First-principles data

When LaSiP3 [P2_1/c, #14] (for T = 300 K) is calculated with r²SCAN, the third-order force as a percentage of the second-order force for classical thermal displacements is 17, the Γ_4ph as a percentage of Γ_total for heat-carrying phonons is 5 and the coherence contribution to lattice thermal conductivity in percent is 3.

We ran r²SCAN on ScNbSi2O8 [I-4m2, #119] (for T = 600 K) and found that its third-order force as a percentage of the second-order force for classical thermal displacements is 17, its Γ_4ph as a percentage of Γ_total for heat-carrying phonons is 8 and its coherence contribution to lattice thermal conductivity in percent is 10.

When ZrSiTe4 [Cmc2_1, #36] (for T = 600 K) is calculated with r2SCAN+rVV10, the third-order force as a percentage of the second-order force for classical thermal displacements is 25, the Γ_4ph as a percentage of Γ_total for heat-carrying phonons is 9 and the coherence contribution to lattice thermal conductivity in percent is 3.

We ran r²SCAN on Pt2In3 [P-3m1, #164] (for T = 300 K) and found that its third-order force as a percentage of the second-order force for classical thermal displacements is 22, its Γ_4ph as a percentage of Γ_total for heat-carrying phonons is 9 and its coherence contribution to lattice thermal conductivity in percent is 5.

We ran r²SCAN on sulvanite-type Cu3TaS4 (for T = 600 K) and found that its third-order force as a percentage of the second-order force for classical thermal displacements is 25, its Γ_4ph as a percentage of Γ_total for heat-carrying phonons is 19 and its coherence contribution to lattice thermal conductivity in percent is 5.

When FeGa2Se4 [P-42m, #111] (for T = 300 K) is calculated with r²SCAN, the third-order force as a percentage of the second-order force for classical thermal displacements is 19, the Γ_4ph as a percentage of Γ_total for heat-carrying phonons is 9 and the coherence contribution to lattice thermal conductivity in percent is 1.

We ran r²SCAN on La4SiO8 [Pnma, #62] (for T = 300 K) and found that its third-order force as a percentage of the second-order force for classical thermal displacements is 15, its Γ_4ph as a percentage of Γ_total for heat-carrying phonons is 8 and its coherence contribution to lattice thermal conductivity in percent is 22.

We ran r²SCAN on Ra2PbO4 [I4/mmm, #139] (for T = 300 K) and found that its third-order force as a percentage of the second-order force for classical thermal displacements is 18, its Γ_4ph as a percentage of Γ_total for heat-carrying phonons is 15 and its coherence contribution to lattice thermal conductivity in percent is 9.

When Mg2MnTaO6 [P1, #1] (for T = 600 K) is calculated with r2SCAN+U, the third-order force as a percentage of the second-order force for classical thermal displacements is 21, the Γ_4ph as a percentage of Γ_total for heat-carrying phonons is 10 and the coherence contribution to lattice thermal conductivity in percent is 19.

We ran r²SCAN on ZnS [P3m1, #156] (for T = 600 K) and found that its third-order force as a percentage of the second-order force for classical thermal displacements is 29, its Γ_4ph as a percentage of Γ_total for heat-carrying phonons is 29 and its coherence contribution to lattice thermal conductivity in percent is 3.

When Ba3FeRu2O9 [P63/mmc] (at 600 K) is calculated with r2SCAN+U, the third-order force as a percentage of the second-order force for classical thermal displacements is 25, the Γ_4ph as a percentage of Γ_total for heat-carrying phonons is 10 and the coherence contribution to lattice thermal conductivity in percent is 24.

When Ir2S3 [R-3c, #167] (for T = 300 K) is calculated with r²SCAN, the third-order force as a percentage of the second-order force for classical thermal displacements is 11, the Γ_4ph as a percentage of Γ_total for heat-carrying phonons is 3 and the coherence contribution to lattice thermal conductivity in percent is 0.00.